First-principles data

Crystal; Case; Method; ¹⁴N quadrupole coupling constant e²qQ/h [MHz]; Site spin magnetisation (Voronoi-cell integration) [electrons]
aluminum nitride; Hf atom occupying an Al lattice site paired with a Sc atom occupying an Al lattice site, charge -1, spin 1, about Cs symmetry, nucleus: N with 3 Al at 1.86 to 1.87 Å, 1 Sc at 2.13 Å and 1 Hf at 2.79 Å, 2.79 Å from the atom with the most spin; r2SCAN on HSE06 geometries; -1.16; 0.077